Computed values

compound, case, method, remark, log10 of the forward rate constant in s⁻¹ (200 °C), log10 of the forward rate constant in s⁻¹ (300 °C), log10 of the forward rate constant in s⁻¹ (400 °C)
the reaction Si2H6* → 2 SiH3* on Ru(0001) precovered with 5.9 O per nm², 1.02 nm² cell, harmonic transition-state theory on RPBE//rev-vdW-DF2, an adsorbate has partly split; it may split as it lands, 7.4, 8.4, 9.1
reaction MoCp(CO)* → Mo(Cp)* + CO* on Mo(110), -, harmonic transition-state theory on optB88-vdW//rev-vdW-DF2, "the same calculation in rev-vdW-DF2 missed its lab check on barriers; close to its periodic image, so may depend on the cell's size", 3.8, 5.7, 7.0